First-principles data

formula; symmetry; system; method; remark; surface energy per unit area [J/m2]
(1 0 0)-oriented tetragonal TaSi₂C₃ surface; I-4m2, no. 119; slab thickness = 9.5 Å; MS1; doubtful: it includes the strain energy of another functional's geometry; 1.83
(10-10)-oriented trigonal GdLa₂O₃ surface; P-3m1, no. 164; slab thickness = 9.2 Å; HSE06; doubtful: it includes the strain energy of another functional's geometry; 0.97
CN; Pnnm; (010) surface, 15.8 Å film; r²SCAN; -; 2.26
(1 0 0)-oriented tetragonal Sr₂Sb surface; I4/mmm, no. 139; slab thickness = 12.4 Å; PBEsol; -; 0.55
(0 1 0)-oriented monoclinic LaO₂ surface; C2/m, no. 12; slab thickness = 10.2 Å; r²SCAN+rVV10+SOC; -; 1.23
Na2Cu2CrTe4; C2/m; (010) surface, 7.9 Å film; r²SCAN+rVV10; -; 0.58
In2GaPSb2; I-4m2; (100) surface, 10.9 Å film; HISS; doubtful: it includes the strain energy of another functional's geometry; 0.57
(1 0 0)-oriented orthorhombic InGa₄Sb₅ surface; Imm2, no. 44; slab thickness = 8.8 Å; HSE06; -; 0.49